Calculated properties

With LAK on r2SCAN geometries, we obtain for BN in the cubic F-43m structure with 1.56% of the B atoms replaced by Sn (1.3×10²¹ cm⁻³) (neutral dopants arranged periodically, fixed undoped r2SCAN cell, without spin-orbit interaction) (remark: the same calculation in HSE06 missed its lab check) an optical effective mass of the undoped host in the rigid-band approximation at the same electron concentration of 0.426 m_0 and an unscreened plasma energy of the undoped host in the rigid-band approximation at the same electron concentration of 2.07 eV.
Calculations on CH2CH2I adsorbed on an Ir(111) slab already carrying 2.5 Me-amd per nm² (1.61 nm² cell, Me-amd: N,N'-dimethylacetamidinate) with r2SCAN+rVV10//rev-vdW-DF2 (remark: the same calculation in rev-vdW-DF2 missed its lab check on clean surfaces) yield an E_form (ref. CH4(g), HI(g), H2(g)) of 0.89 eV.
Calculations on SF6 on C-type (bixbyite) In2O3(111) after fluorination to 3.4 bridging F per square nanometre (associative (non-dissociative) adsorption at 0.56 nm⁻²) with RPBE-D3//r2SCAN+rVV10 (remark: not checked against measurements) yield an electronic adsorption energy ΔE_ads, exothermic negative of -0.27 eV.
Calculations on a free-standing (110) slab, 4.91 nm thick, of molybdenum (Mo) in Im-3m (22-layer slab) with PBEsol on rescaled r2SCAN geometries yield a density of states at the Fermi level of 0.638 states/(eV atom).
Calculations on brittle cleavage along a (111) sheet of Ge solutes occupying Si lattice sites in elemental silicon (Si) in Fd-3m (Ge areal density 3.9 nm⁻², i.e. 1 per 2 in-plane primitive cells, uncharged cell, interlayer spacing 2.36 Å at the cut) with r2SCAN meta-GGA yield a cleavage stress σ at an opening of 0.25 Å (unrelaxed) of 16.6 GPa, a cleavage stress σ at an opening of 0.45 Å (unrelaxed) of 20.9 GPa, a cleavage stress σ at an opening of 0.6 Å (unrelaxed) of 21.5 GPa, a cleavage stress σ at an opening of 0.65 Å (unrelaxed) of 21.5 GPa, a cleavage stress σ at an opening of 0.9 Å (unrelaxed) of 19.9 GPa and a cleavage stress σ at an opening of 1.4 Å (unrelaxed) of 13.2 GPa.
With rev-vdW-DF2, we obtain for Ru(CH3C(CH2)CH3)Cl3 adsorbed on the Al/Ru-terminated RuAl(110) surface an intra-adsorbate C–H bond length of 1.16 Å, a maximum C–C bond distance in the adsorbate of 1.52 Å and a longest Ru-Cl bond length in the adsorbate of 2.40 Å.
With optB86b-vdW on r2SCAN geometries, we obtain for vacancy-assisted gold migration in tungsten semicarbide (W2C) in P-31m (replacing tungsten, with a tungsten-site vacancy as its partner) (remark: not checked against measurements; activation energies built on it missed their lab check) an activation energy for migration in the [001] direction of 3.16 eV, an upper bound on the migration barrier for three-dimensional diffusion of 3.30 eV and an E_saddle,max (solute hops) − E_min (solute–vacancy pair) of 2.42 eV.
With PBEsol ΔSCF on r2SCAN geometries, we obtain for an O atom (bonded to 2 Hf at 2.03 to 2.17 Å and 1 Ti at 2.15 Å; bonded to the added Ti; 4.3 Å into the amorphous HfO2 from the electrode's outer plane) at Ti on Hf's site (2.1 Å into the amorphous HfO2 from the electrode's outer plane) in a stack of non-crystalline HfO2 confined between the (001) faces of two TiN electrodes (remark: atoms' shifts narrowly missed their lab check; one small model of the interface; the stack has a lower, rebuilt form; the shift's zero is unsure by a few tenths of an eV) a shift in the oxygen 1s core-electron binding energy from its mean between 3 and 5.5 Å from the metal in defect-free amorphous HfO2 of -0.25 eV, an O 1s binding energy shift due to initial-state effects, taking as reference the mean line 3 to 5.5 Å from the metal in the defect-free amorphous HfO2 layer of -0.11 eV and a final-state contribution to the O 1s core-level shift relative to the average line 3 to 5.5 Å from the metal in defect-free amorphous HfO2 of -0.14 eV.